Simulation summary

crystal  symmetry  method  remark  formation energy [eV per atom]
Ba5Nb4O15  P-3m1  hybrid DFT (HSE06)  doubtful: it includes the strain energy of another functional's geometry  -3.09
BaAu3In3  Pmmn  hybrid DFT (HSE06)  -  -0.53